Calculated properties

crystal & case & method & remark & result \\
\hline
non-crystalline InGaZnO$_4$ & Zn atom (neighbours O at 1.93, 1.99 and 2.09 Å; H at 1.68 Å; nearest metal Ga at 3.09 Å; 1.68 Å from the defect) at interstitial H (charge -1; as H on metal; nearest metals Zn at 1.7 Å, Ga at 1.7 Å, Zn at 2.7 Å, Ga at 3.2 Å and Ga at 3.2 Å) & LAK ΔSCF on r2SCAN geometries & not checked against measurements; a learned potential made the glass; usually not the lowest form at this charge; without the cell's charged background, about 0.2 eV higher per unit of positive charge & E$_B$(Zn 2p) − ⟨E$_B$(Zn 2p, defect-free film)⟩ -0.05 eV \\
amorphous oxide of Ga and Zn in the atomic ratio 1:5 & Zn atom (with a share of the trapped electrons; neighbours O at 1.99, 2.00 and 2.12 Å; nearest metal Zn at 2.46 Å; 1.77 Å from the defect) at an O vacancy holding one H (charge -1; as H on metal; the missing O was bonded to 4 Zn; nearest metals Zn at 1.4 Å, Zn at 1.6 Å, Zn at 1.8 Å, Zn at 2.2 Å and Zn at 3.6 Å) & LAK ΔSCF on r2SCAN geometries & not checked against measurements; a learned potential made the glass; metals trap two of the electrons, and in HSE06 such forms are almost never as stable as charge +1; without the cell's charged background, about 0.2 eV higher per unit of positive charge & E$_B$(Zn 2p) − ⟨E$_B$(Zn 2p, defect-free film)⟩ 0.20 eV \\
amorphous In-Zn oxide (In:Zn = 1:3) & Zn atom (neighbours O at 1.87, 1.87 and 1.89 Å; nearest metal Zn at 3.10 Å; 2.71 Å from the defect) at an O vacancy (charge +2; the missing O was bonded to 1 In and 3 Zn; nearest metals Zn at 2.0 Å, Zn at 2.3 Å, In at 2.6 Å, Zn at 2.7 Å and Zn at 3.3 Å) & HSE06 ΔSCF on r2SCAN geometries & not checked against measurements; a learned potential made the glass; without the cell's charged background, about 0.2 eV higher per unit of positive charge & E$_B$(Zn 2p) − ⟨E$_B$(Zn 2p, defect-free film)⟩ 0.33 eV \\
wurtzite OZn & O-site vacancy neighboring the H interstitial, charge +1, atom: Zn with 3 O at 1.91 Å, 2.3 Å from the defect & HSE06 ΔSCF on r2SCAN geometries & such values missed their lab check, which had only other elements; the H fills the vacancy & Zn 2p core-level binding energy shift from the defect-free crystal 1.23 eV \\